First-principles data

Compound  Space group  Case  measured  Functional  Remark  Surface energy per unit area [J/m2]
AlIn₂N₃ (010)  Imm2  10.2 Å slab  -  revTPSS  doubtful: it includes the strain energy of another functional's geometry  1.6
VTiC₂ (110)  P4/mmm  4.2 Å slab  -  PBEsol  -  1.8
Hf3TiC4  P4/mmm  (110) surface, 6.8 Å film  -  PBEsol  -  1.9
ZrTi3N4  C2/m  (010) surface, 7.6 Å film  -  PET-OMAD-S (machine-learned potential)  -  2.9
MoW₂ (010)  Cmmm  19.1 Å slab  -  r2SCAN  doubtful: it includes the strain energy of another functional's geometry  4.0
B32 AlLi (110)  -  6.7 Å slab  -  PBE  -  0.7
rock-salt InN  Fm-3m  (001) surface, 9.4 Å film  -  LDA (VWN)  doubtful: it includes the strain energy of another functional's geometry  1.1
Co₂MoTiSi₂ (010)  Pmc2₁  20.6 Å slab  -  PET-OMat-S (machine-learned potential)  -  2.7
wurtzite GaAs (101̄0)  P6₃mc  3.5 Å slab  GaAs (zinc-blende, F-43m): surface energy = 0.86 J/m² ((110) face)  SevenNet-l3i5 (machine-learned potential)  -  0.4
Al₃GaP₃As (112̄0)  R3m  5.8 Å slab  -  PBEsol  doubtful: it includes the strain energy of another functional's geometry  1.0
InP (110)  -  12.6 Å slab  surface energy = 0.86 J/m² ((110) face, fracture surface energy)  PET-MAD-S 1.6 (machine-learned potential)  -  0.7
In₅P₂As₃ (112̄0)  R3m  8.6 Å slab  -  PBE  -  0.5